Computed values

| compound | case | functional | remark | result |
|---|---|---|---|---|
| bare Ru(0001) | reaction AlMe3 → AlMe2* + Me* (AlMe3 = trimethylaluminium) at a full inhibitor layer of aniline (bound by aniline → C6H6N* + ½ H2; 1.9 per nm²), 1.57 nm² cell | rev-vdW-DF2//r2SCAN+rVV10 | not checked against measurements | ΔE, separated reactants → adsorbed products -1.38 eV |
| *CH2CH + *O → *CH2C + *OH on Mo(111) | - | r2SCAN+rVV10//rev-vdW-DF2 | not checked against measurements | surface reaction energy ΔE, each adsorbate in its own cell 0.15 eV |
| C2H2(a) → 2 CH(a) over W(110) | - | rev-vdW-DF2 | not checked against measurements | surface reaction energy ΔE, each adsorbate in its own cell -0.20 eV |
| breakdown of CH2C(O)CHNC already adsorbed on copper (111) into CH2C(CH)O* and CN* | - | optB88-vdW//rev-vdW-DF2 | not checked against measurements | surface reaction energy ΔE, each adsorbate in its own cell 0.38 eV |
| the reaction HCO* → CH* + O* on Rh(111) precovered with 7.9 O per nm² | 1.01 nm² cell | r2SCAN+rVV10//rev-vdW-DF2 | not checked against measurements; the layer rearranges into a higher form than its reference, and a lower one may exist; the search may have missed a lower arrangement of the layer; the slab's lower magnetic state isn't used | surface reaction energy ΔE, each adsorbate in its own cell 0.43 eV |
| a-SiO2 (4.1 OH/nm²) | reaction Ru(PhEt)(Et-chd) → Ru(PhEt)* + Et-chd (Ru(PhEt)(Et-chd) = (1-ethyl-1,4-cyclohexadiene)(ethylbenzene)ruthenium) at a full inhibitor layer of butylphosphonic acid (bound by BuPO3H2 + OH* → PC4H10O3* + H2O; 3.4 per nm²), less one molecule per cell,, A = 1.45 nm² per cell | HSE06-D3(BJ)//r2SCAN+rVV10 | not checked against measurements; one patch of a glass that a learned potential made; the separated products may be too high; the slab has a lower form | reaction energy including product desorption, relative to the separated reactants 2.23 eV |
| dissociation of an adsorbed C6 chain into CCCC* and C2* on the Ir(211) surface | chain-C6: a chain of bare carbon atoms | RPBE//rev-vdW-DF2 | not checked against measurements | surface reaction energy ΔE, each adsorbate in its own cell -0.92 eV |